Calculated properties

crystal, case, method, remark, result
one added water molecule (whole or as two hydroxyls) in amorphous In-Ga-Zn oxide (In:Ga:Zn = 1:1:2), "charge 0, as two hydroxyls, with O bonded to Ga at 1.85 Å, Zn at 2.07 Å, and O bonded to Zn at 2.03 Å, In at 2.19 Å, Zn at 2.44 Å", r2SCAN, a learned potential made the glass, "highest defect-mode frequency in the harmonic, fixed-host approximation 3674 cm⁻¹; average Bader charge of those O atoms -1.28 e"
gaseous MgCl(NMe2)⁻, "doublet, anion of: chloro(dimethylamido)magnesium", ωB97X-D3(BJ), -, Hirshfeld charge on Mg 0.07 e; Hirshfeld charge on Cl -0.50 e; net Hirshfeld charge on the dimethylamide ligand -0.57 e; unpaired spin population on magnesium from Hirshfeld analysis 0.85; unpaired spin population on chlorine from Hirshfeld analysis 0.05; Hirshfeld spin density on the NMe2 ligand 0.10
a-In–Ga–Zn–O with cation ratio In:Ga:Zn = 1:1:4, "Zn atom (bonded to 5 O at 2.02 to 2.23 Å), defect-free, quenched sample 2", LAK on r2SCAN geometries, such values missed their lab check; a learned potential made the glass, ⁶⁷Zn quadrupolar coupling constant C_Q 9.7 MHz
ZrCp(NMe2)3 adsorbed on α-cristobalite SiO2(101) with 4.9 Si-CH3 per nm², "coverage 0.61 per nm², intact", rev-vdW-DF2//r2SCAN+rVV10, not checked against measurements, "adsorption energy, defined as E(adsorbate/surface) − E(surface) − E(free adsorbate) -0.55 eV"
NH₃ adsorbed on the Si-terminated Mo₅Si₃(110) surface, -, rev-vdW-DF2, this method missed its lab check on binding energies, harmonic free energy of adsorption at 10 Pa and 200 °C 0.23 eV; harmonic free energy of adsorption at 10 Pa and 300 °C 0.45 eV; harmonic free energy of adsorption at 10 Pa and 400 °C 0.67 eV
"Hf₀.₅Zr₀.₅O₂ in the monoclinic P21/c structure, Si content 3.12% of cation sites, uncompensated oxygen-vacancy content 1.56% of oxygen sites", "stress-free, one quasi-random Zr16Hf15SiO63 cell", r2SCAN+rVV10, -, Bader charge of Si (average) 3.29 e; Bader charge of Hf (average) 2.72 e; Bader charge of Zr (average) 2.61 e; Bader charge of O (average) -1.36 e
gas-phase ligand exchange Ru(C2H5)Cp(CO)2 + AlI3 → RuCpI(CO)2 + Al(C2H5)I2, -, PW6B95-D3(BJ)//ωB97X-D3(BJ), not checked against measurements, heat of reaction ΔH at 298 K -8.2 kJ mol⁻¹
the reaction Al(C2H5)I* → Al(C2H5)* + I* on Al/Sc-terminated Al3Sc(111), -, harmonic transition-state theory on optB88-vdW//rev-vdW-DF2, the same calculation in rev-vdW-DF2 missed its lab check on barriers, "log10 of the forward rate coefficient in s⁻¹ at 200 °C 12.1; log10 of the forward rate coefficient in s⁻¹ at 300 °C 12.2; log10 of the forward rate coefficient in s⁻¹ at 400 °C 12.2; 300 °C reverse rate constant per site at unit coverages, log10(k/s⁻¹) 11.2"